Calculated properties

formula	space group	functional	result
La2PPd2Sn	P-6m2, hexagonal	DFT-r2SCAN	main component Vzz of the EFG tensor at La -0.97 ×10²¹ V/m²; η of the EFG at La 0.00; abs(CQ) for La 4.82 MHz; maximum lanthanum nuclear quadrupole resonance (NQR) frequency 1.03 MHz; main component Vzz of the EFG tensor at P -5.27 ×10²¹ V/m²; η of the EFG at P 0.00
C2MoTi2	C2/m, monoclinic	DFT-r2SCAN	main component Vzz of the EFG tensor at Mo -15.8 ×10²¹ V/m²; η of the EFG at Mo 0.93; abs(CQ) for Mo 8.42 MHz; maximum molybdenum nuclear quadrupole resonance (NQR) frequency 2.25 MHz
layered perovskite rubidium lanthanum tantalate	-	DFT-r2SCAN	main component Vzz of the EFG tensor at Rb 2.00 ×10²¹ V/m²; η of the EFG at Rb 0.00; abs(CQ) for Rb 6.44 MHz; maximum rubidium nuclear quadrupole resonance (NQR) frequency 3.22 MHz; main component Vzz of the EFG tensor at La 3.79 ×10²¹ V/m²; η of the EFG at La 0.00
BrF2K2Na	P4/mmm, tetragonal	DFT-r2SCAN	main component Vzz of the EFG tensor at K 1.29 ×10²¹ V/m²; η of the EFG at K 0.00; abs(CQ) for K 1.87 MHz; maximum potassium nuclear quadrupole resonance (NQR) frequency 0.937 MHz; main component Vzz of the EFG tensor at Na 3.25 ×10²¹ V/m²; η of the EFG at Na 0.00
Cl4NpO	I4/m, tetragonal	r2SCAN+rVV10	main component Vzz of the EFG tensor at O 4.94 ×10²¹ V/m²; η of the EFG at O 0.00; abs(CQ) for O 3.06 MHz; maximum oxygen nuclear quadrupole resonance (NQR) frequency 0.918 MHz; main component Vzz of the EFG tensor at Cl 7.96 ×10²¹ V/m²; η of the EFG at Cl 0.10
CoFe10VY	Imm2, orthorhombic	DFT-r2SCAN	main component Vzz of the EFG tensor at Y 2.44 ×10²¹ V/m²; η of the EFG at Y 0.25; main component Vzz of the EFG tensor at V -2.34 ×10²¹ V/m²; η of the EFG at V 0.32; abs(CQ) for V 2.94 MHz; maximum vanadium nuclear quadrupole resonance (NQR) frequency 0.624 MHz
AlMnO6Sr2	Fm-3m, cubic	r2SCAN+U	main component Vzz of the EFG tensor at Sr 0.00 ×10²¹ V/m²; main component Vzz of the EFG tensor at Mn 0.00 ×10²¹ V/m²; main component Vzz of the EFG tensor at Al 0.00 ×10²¹ V/m²; main component Vzz of the EFG tensor at O 5.84 ×10²¹ V/m²; η of the EFG at O 0.00; abs(CQ) for O 3.61 MHz
AuCu2Se4Si	I-42m, tetragonal	DFT-r2SCAN	main component Vzz of the EFG tensor at Se 21.0 ×10²¹ V/m²; η of the EFG at Se 0.51
Cl6GePb2	P21/c, monoclinic	r2SCAN+rVV10	main component Vzz of the EFG tensor at Pb 7.77 ×10²¹ V/m²; η of the EFG at Pb 0.92; main component Vzz of the EFG tensor at Ge 1.36 ×10²¹ V/m²; η of the EFG at Ge 0.45; abs(CQ) for Ge 6.44 MHz; maximum germanium nuclear quadrupole resonance (NQR) frequency 1.06 MHz
ErKP2S7	P21/c, monoclinic	DFT-r2SCAN	main component Vzz of the EFG tensor at K -0.49 ×10²¹ V/m²; η of the EFG at K 0.65; abs(CQ) for K 0.708 MHz; maximum potassium nuclear quadrupole resonance (NQR) frequency 0.378 MHz
Au5In2Sr	Immm, orthorhombic	DFT-r2SCAN	main component Vzz of the EFG tensor at Sr 5.05 ×10²¹ V/m²; η of the EFG at Sr 0.27; abs(CQ) for Sr 37.2 MHz; maximum strontium nuclear quadrupole resonance (NQR) frequency 6.17 MHz; main component Vzz of the EFG tensor at In 11.4 ×10²¹ V/m²; η of the EFG at In 0.78
F2Hg2O2Se	P2/c, monoclinic	r2SCAN+rVV10	main component Vzz of the EFG tensor at F 12.0 ×10²¹ V/m²; η of the EFG at F 0.23
KDP	Fdd2, orthorhombic	DFT-r2SCAN	main component Vzz of the EFG tensor at K -1.02 ×10²¹ V/m²; η of the EFG at K 0.84; abs(CQ) for K 1.48 MHz; maximum potassium nuclear quadrupole resonance (NQR) frequency 0.823 MHz; main component Vzz of the EFG tensor at H 1.88 ×10²¹ V/m²; η of the EFG at H 0.13
La2SiZn2	C2/m, monoclinic	DFT-r2SCAN	main component Vzz of the EFG tensor at Si 1.19 ×10²¹ V/m²; η of the EFG at Si 0.96
K2SSb2Sc2	I4/mmm, tetragonal	r2SCAN+rVV10	main component Vzz of the EFG tensor at S -0.66 ×10²¹ V/m²; η of the EFG at S 0.00; abs(CQ) for S 1.11 MHz; maximum sulfur nuclear quadrupole resonance (NQR) frequency 0.553 MHz
Br2CsF7	P21/c, monoclinic	DFT-r2SCAN	main component Vzz of the EFG tensor at Cs 2.37 ×10²¹ V/m²; η of the EFG at Cs 0.63; abs(CQ) for Cs 0.196 MHz; maximum cesium nuclear quadrupole resonance (NQR) frequency 0.040 MHz
LiMg3Rh2	P-3m1	DFT-r2SCAN	main component Vzz of the EFG tensor at Li 0.01 ×10²¹ V/m²
Mn5NiS8	F-43m, cubic	DFT-r2SCAN	main component Vzz of the EFG tensor at Ni 0.00 ×10²¹ V/m²
As2GeSc6Se3	C2/m, monoclinic	DFT-r2SCAN	main component Vzz of the EFG tensor at Ge -0.38 ×10²¹ V/m²; η of the EFG at Ge 0.49; abs(CQ) for Ge 1.81 MHz; maximum germanium nuclear quadrupole resonance (NQR) frequency 0.295 MHz; main component Vzz of the EFG tensor at As 0.37 ×10²¹ V/m²; η of the EFG at As 0.17
gadolinium hexaboride	Pm-3m, cubic	DFT-r2SCAN	main component Vzz of the EFG tensor at B -1.16 ×10²¹ V/m²; η of the EFG at B 0.00; abs(CQ) for B 1.14 MHz; maximum boron nuclear quadrupole resonance (NQR) frequency 0.570 MHz
Au12Zn5Al2	C2/m	DFT-r2SCAN	main component Vzz of the EFG tensor at Al 2.14 ×10²¹ V/m²; η of the EFG at Al 0.19; abs(CQ) for Al 7.57 MHz; maximum aluminum nuclear quadrupole resonance (NQR) frequency 2.26 MHz
La2NbIr4Si3	P-4m2	DFT-r2SCAN	main component Vzz of the EFG tensor at La 8.28 ×10²¹ V/m²; η of the EFG at La 0.35; abs(CQ) for La 41.2 MHz; maximum lanthanum nuclear quadrupole resonance (NQR) frequency 8.72 MHz; main component Vzz of the EFG tensor at Nb 5.38 ×10²¹ V/m²; η of the EFG at Nb 0.00
AgAl6Cu5	P2/m, monoclinic	DFT-r2SCAN	main component Vzz of the EFG tensor at Ag -2.07 ×10²¹ V/m²; η of the EFG at Ag 0.89
F6LiMgMo	P-31c, trigonal	r2SCAN+U	main component Vzz of the EFG tensor at Li -0.073 ×10²¹ V/m²; η of the EFG at Li 0.00; abs(CQ) for Li 0.071 MHz; maximum lithium nuclear quadrupole resonance (NQR) frequency 0.035 MHz; main component Vzz of the EFG tensor at Mg 0.128 ×10²¹ V/m²; η of the EFG at Mg 0.00